DFT results

compound  symmetry  theory  result
Al₁₁InSb₁₂  Cm, No. 8  GGA-PBEsol  average distance d_avg from In to the 8 nearest atoms 3.044 Å; average distance d_avg from Al to the 8 nearest atoms 3.012 Å
ordered Hf₃Al₀.₅In₀.₅P  Amm2, No. 38  r²SCAN  average distance d_avg from In to the 8 nearest atoms 3.056 Å
Co₆Fe₃AlIn₂  Immm, No. 71  r²SCAN  average distance d_avg from In to the 8 nearest atoms 2.572 Å
Co₆Fe₃Al₂In  Immm, No. 71  r²SCAN  average distance d_avg from In to the 8 nearest atoms 2.553 Å